Calculated properties

Compound; Space group; System; Theory; Distance from the Bi atom to its nearest neighbour, Al (charge +1) [Å]; Displacement of the Bi atom from the lattice site (charge +1) [Å]; Distance from the Bi atom to its nearest neighbour, Al (charge 0) [Å]; Displacement of the Bi atom from the lattice site (charge 0) [Å]
InAl3P4; P-43m; Bi on P's site, an ordered alloy; DD-RSH-CAM; 2.67; 0.08; 2.63; 0.02